We ran HSE06 hybrid DFT on interstitial Cu in Cs4Mg3H10 [Cmce] (remark: further charges may be stable) and found that its E(2+/3+) - E_VBM is 0.80 eV, its E_CBM - E(2+/3+) is 3.47 eV, its E(+/2+) - E_VBM is 0.99 eV, its E_CBM - E(+/2+) is 3.28 eV, its E(0/+) - E_VBM is 3.17 eV and its E_CBM - E(0/+) is 1.10 eV.
We ran r2SCAN with HSE06 band edges on a S_O center in moganite (SiO2) (Wyck. 8f, x/a = 0.11, y/b = 0.16, z/c = 0.93) (remark: further charges may be stable) and found that its E(0/+) - E_VBM is 1.74 eV and its E_CBM - E(0/+) is 6.03 eV.
We ran DD-RSH-CAM on a Cl_O center in PdGeO4 [C2/m] (Wyckoff site 4i, x = 0.11, y = 0, z = 0.38) (remark: further charges may be stable) and found that its E(0/+) - E_VBM is 2.48 eV and its E_CBM - E(0/+) is 1.59 eV.
We ran r2SCAN with HSE06 band edges on a Li_Ca center in PbCaF6 [Fm-3m] (remark: further charges may be stable) and found that its E(-/0) - E_VBM is 2.74 eV and its E_CBM - E(-/0) is 3.25 eV.
We ran r2SCAN+rVV10 with HSE06 band edges on Mn on Si's site in SiSeS [C2/m] and found that its E(-/0) - E_VBM is 1.44 eV, its E_CBM - E(-/0) is 1.70 eV, its E(2-/-) - E_VBM is 2.62 eV and its E_CBM - E(2-/-) is 0.52 eV.
We ran HSE06 hybrid DFT on an Y_Ca center in oldhamite (CaS) and found that its E(0/+) - E_VBM is 3.37 eV and its E_CBM - E(0/+) is 0.05 eV.
When Sn on In's site in AgCuInGaTe4 [I-4] is calculated with r2SCAN+rVV10 with HSE06 band edges, the E(0/+) - E_VBM is 0.68 eV, the E_CBM - E(0/+) is 0.43 eV, the E(-/0) - E_VBM is 1.01 eV and the E_CBM - E(-/0) is 0.09 eV.
When a H_i center in AlGaP2 [I-42d] is calculated with r2SCAN with HSE06 band edges, the E(-/+) - E_VBM is 1.20 eV and the E_CBM - E(-/+) is 1.08 eV.
When Se on Cd's site in Cd2OSe [I-42d] is calculated with r2SCAN with HSE06 band edges (remark: further charges may be stable), the E(+/2+) - E_VBM is 0.45 eV and the E_CBM - E(+/2+) is 0.39 eV.
When a P_i center in 4H-SiC is calculated with DD-RSH-CAM (remark: further charges may be stable), the E(+/3+) - E_VBM is 1.17 eV, the E_CBM - E(+/3+) is 2.18 eV, the E(-/+) - E_VBM is 2.35 eV and the E_CBM - E(-/+) is 1.01 eV.
When a S_i center in cubic Na2S is calculated with HSE06 hybrid DFT, the E(+/2+) - E_VBM is 0.37 eV, the E_CBM - E(+/2+) is 3.16 eV, the E(0/+) - E_VBM is 0.43 eV, the E_CBM - E(0/+) is 3.10 eV, the E(2-/0) - E_VBM is 2.86 eV and the E_CBM - E(2-/0) is 0.67 eV.
When a F_S center in CuNdS2 [P21/c] (Wyckoff 4e, x = 0.09, y = 0.73, z = 0.5) is calculated with r2SCAN with HSE06 band edges (remark: 4f levels left out), the E(0/+) - E_VBM is 2.05 eV and the E_CBM - E(0/+) is 0.02 eV.
We ran DD-RSH-CAM on a V_N center in Zr3O3N2 [Cmcm] and found that its E(2+/3+) - E_VBM is 2.09 eV and its E_CBM - E(2+/3+) is 2.72 eV.
We ran r2SCAN with HSE06 band edges on La on Zn's site in LaZn3As3 [Pnma] (site 4c at 0.05 0.25 0.77) (remark: further charges may be stable) and found that its E(0/+) - E_VBM is 0.44 eV and its E_CBM - E(0/+) is 0.01 eV.
We ran HSE06 hybrid DFT on a V_Zn center in kesterite ZnAg2GeSe4 and found that its E(-/0) - E_VBM is 0.34 eV, its E_CBM - E(-/0) is 0.92 eV, its E(2-/-) - E_VBM is 0.49 eV and its E_CBM - E(2-/-) is 0.77 eV.
When an O_i center in Zn2SiO4-II is calculated with r2SCAN with HSE06 band edges (remark: further charges may be stable), the E(0/+) - E_VBM is 1.38 eV, the E_CBM - E(0/+) is 3.36 eV, the E(2-/0) - E_VBM is 3.23 eV and the E_CBM - E(2-/0) is 1.50 eV.
When substitutional vanadium on the Cu site in Cu3Tb3Sb4 [I-43d] is calculated with r2SCAN with HSE06 band edges (remark: further charges may be stable; 4f levels left out), the E(-/0) - E_VBM is 0.20 eV and the E_CBM - E(-/0) is 0.38 eV.
We ran HSE06 hybrid DFT on an Y_Ba center in β-AlBaF5 (Wyckoff 4e, x = 0.28, y = 0.23, z = 0.02) and found that its E(0/+) - E_VBM is 8.68 eV, its E_CBM - E(0/+) is 0.99 eV, its E(-/0) - E_VBM is 9.38 eV and its E_CBM - E(-/0) is 0.29 eV.
When a N_O center in θ-Al2O3 [C2/m] (Wyckoff site 4i, x = 0.5, y = 0, z = 0.76) is calculated with r2SCAN with HSE06 band edges, the E(0/+) - E_VBM is 1.13 eV, the E_CBM - E(0/+) is 5.43 eV, the E(-/0) - E_VBM is 3.44 eV and the E_CBM - E(-/0) is 3.12 eV.
We ran HSE06 hybrid DFT on a Zr_Hf-Sr_Hf pair in ferroelectric orthorhombic HfO2 (remark: the host may rearrange around Sr_Hf–Zr_Hf(+1)) and found that its E(0/+) - E_VBM is 0.68 eV and its E_CBM - E(0/+) is 5.40 eV.
When Tb vacancy in Tb3CuSnS7 [P63] is calculated with HSE06 hybrid DFT (remark: 4f levels left out), the E(3-/2-) - E_VBM is 1.15 eV and the E_CBM - E(3-/2-) is 1.41 eV.
We ran HSE06 hybrid DFT on a H_i center in Ti3HfO8 [P-1] and found that its E(0/+) - E_VBM is 3.35 eV and its E_CBM - E(0/+) is 0.71 eV.
We ran r2SCAN with HSE06 band edges on a Cd_S center in BeCd3S4 [I-42m] and found that its E(+/2+) - E_VBM is 1.82 eV, its E_CBM - E(+/2+) is 0.88 eV, its E(0/+) - E_VBM is 2.13 eV and its E_CBM - E(0/+) is 0.58 eV.
We ran HSE06 hybrid DFT on a V_O center in InLaSrO4 [Pca21] (4a position with (x, y, z) = (0.03, 0.46, 0.78)) (remark: further charges may be stable) and found that its E(+/2+) - E_VBM is 2.54 eV, its E_CBM - E(+/2+) is 1.77 eV, its E(0/+) - E_VBM is 2.74 eV and its E_CBM - E(0/+) is 1.57 eV.